At the RPBE level, titanium disilicide (Fddd) (structure type C54, axis convention c > a > b, shear plane (001), shear direction [110], other σij = 0) shows a true shear stress at a shear strain of 21% of 14.3 GPa, a true shear stress at a shear strain of 23.4% of 14.7 GPa, a true shear stress at a shear strain of 24.5% of 14.7 GPa, a true shear stress at a shear strain of 25.4% of 14.4 GPa, a true shear stress at a shear strain of 26.2% of 13.9 GPa and a true shear stress at a shear strain of 28% of 12.0 GPa.
According to r2SCAN, tungsten (Im3̄m) (pure shear stress on the (123) plane in the [1̄1̄1] direction) has a true shear stress at a shear strain of 19.2% of 18.7 GPa and a true shear stress at a shear strain of 21% of 17.9 GPa.
At the RPBE level, an ordered substitutional alloy with Ge occupying 1/8 of the Al sites in aluminum nitride (P6₃mc) (WZ structure, P3m1 Al₇GeN₈ cell, charge state q = 0, (101̄0)[1̄21̄0] shear loading, other σij = 0) shows a true shear stress at a shear strain of 21% of 15.3 GPa, a true shear stress at a shear strain of 24.5% of 16.1 GPa and a true shear stress at a shear strain of 28% of 15.9 GPa.
At the PBEsol level, InP (F-43m) (under a constant hydrostatic pressure of 4 GPa, in shear on (111) along [11-2], other stresses relaxed, stress and strain counted from the hydrostatic state) shows a true shear stress at a shear strain of 21% of 3.05 GPa, a true shear stress at a shear strain of 24.5% of 3.21 GPa, a true shear stress at a shear strain of 28% of 3.25 GPa and a true shear stress at a shear strain of 31.5% of 3.16 GPa.
According to PBEsol, tungsten disilicide (I4/mmm) (C11b-type structure, fully relaxed shear deformation in the (013)[100] system) has a true shear stress at a shear strain of 19.6% of 29.0 GPa, a true shear stress at a shear strain of 21% of 28.7 GPa, a true shear stress at a shear strain of 21.9% of 28.3 GPa, a true shear stress at a shear strain of 22.8% of 27.5 GPa and a true shear stress at a shear strain of 24.5% of 24.9 GPa.
According to RPBE, tantalum nitride (P6̄m2) (WC-type, (101̄0)[1̄21̄0] shear, other stress components relaxed) has a true shear stress at a shear strain of 21% of 37.2 GPa, a true shear stress at a shear strain of 24.5% of 39.6 GPa, a true shear stress at a shear strain of 28% of 40.4 GPa and a true shear stress at a shear strain of 31.5% of 39.4 GPa.
According to RPBE, hafnium nitride (Fm3̄m) (pure shear stress on the (001) plane in the [110] direction) has a true shear stress at a shear strain of 1.4% of 1.63 GPa, a true shear stress at a shear strain of 3.5% of 4.13 GPa, a true shear stress at a shear strain of 7% of 8.33 GPa, a true shear stress at a shear strain of 10.5% of 12.7 GPa, a true shear stress at a shear strain of 14% of 17.0 GPa and a true shear stress at a shear strain of 17.5% of 21.0 GPa.
According to r2SCAN, iridium (Fm3̄m) (pure shear stress on the (111) plane in the [112̄] direction) (remark: past the first instability in r2SCAN) has a true shear stress at a shear strain of 12.2% of 19.4 GPa, a true shear stress at a shear strain of 14% of 20.0 GPa, a true shear stress at a shear strain of 15% of 20.1 GPa and a true shear stress at a shear strain of 17.5% of 19.5 GPa.
At the RPBE level, an ordered substitutional alloy with Sn occupying 1/2 of the Ge sites in germanium (Fd3̄m) (neutral GeSn supercell, space group F4̄3m, (111)[112̄] shear, all other stress components relaxed) shows a true shear stress at a shear strain of 21% of 3.22 GPa, a true shear stress at a shear strain of 24.5% of 3.22 GPa, a true shear stress at a shear strain of 28% of 3.19 GPa and a true shear stress at a shear strain of 31.5% of 3.12 GPa.
According to PBEsol, MoSi2 (I4/mmm) (C11b structure, in shear on (001) along [100], other stresses relaxed) has a true shear stress at a shear strain of 1.4% of 2.88 GPa, a true shear stress at a shear strain of 3.5% of 7.20 GPa, a true shear stress at a shear strain of 7% of 14.1 GPa, a true shear stress at a shear strain of 10.5% of 20.4 GPa, a true shear stress at a shear strain of 14% of 26.1 GPa and a true shear stress at a shear strain of 17.5% of 31.2 GPa.
According to r2SCAN, zinc oxide (P6₃mc) (WZ, (112̄2)[1̄1̄23] shear loading, other σij = 0) has a true shear stress at a shear strain of 21% of 7.54 GPa, a true shear stress at a shear strain of 24.5% of 7.65 GPa, a true shear stress at a shear strain of 26.2% of 7.52 GPa and a true shear stress at a shear strain of 28% of 7.24 GPa.
At the r2SCAN level, an ordered substitutional alloy with C occupying 1/16 of the Si sites in silicon (Fd3̄m) (neutral Si₁₅C supercell, space group F4̄3m, (111)[112̄] shear, all other stress components relaxed) shows a true shear stress at a shear strain of 1.4% of 0.88 GPa, a true shear stress at a shear strain of 3.5% of 2.13 GPa, a true shear stress at a shear strain of 7% of 3.97 GPa, a true shear stress at a shear strain of 10.5% of 5.54 GPa, a true shear stress at a shear strain of 14% of 6.64 GPa and a true shear stress at a shear strain of 17.5% of 7.49 GPa.